Computed values

Within GGA-PBEsol, tetragonal Cd₂SnPbSb₄ [I4̄] is found to have a volume of 35.0 Å³/atom.
Within HSEsol, monoclinic WNb [P2₁/m] is found to have a calculated band gap of 0.00 eV.
Within r2SCAN meta-GGA, cubic RaSrMgMoO₆ [F4̄3m] is found to have a mean electron effective mass of 1.12 m_e.
Al2NP [P3m1] was studied in DFT-LDA, where its calculated band gap equals 0.00 eV.
Within GGA-PBEsol, monoclinic Mg₂As₂O₇ [C2/m] (under 15 GPa pressure) is found to have a calculated smallest direct gap of 3.958 eV.
Within MS1, monoclinic AlGaS₂Te [Cc] (remark: doubtful) is found to have a mean electron effective mass of 0.46 m_e.
Within GGA-PBEsol, tetragonal TiGeAs [P4/nmm] is found to have a volume of 16.2 Å³/atom.
Within PET-OMAD-S (machine-learned potential), tetragonal AuCu₂Zn [I4/mmm] is found to have a shear modulus (Hill average) of 36.77 GPa, a Young's modulus (Hill average) of 101.4 GPa, an elastic constant C11 of 169.6 GPa, an elastic constant C12 of 132.3 GPa, an elastic constant C13 of 122.9 GPa and an elastic constant C33 of 166.2 GPa.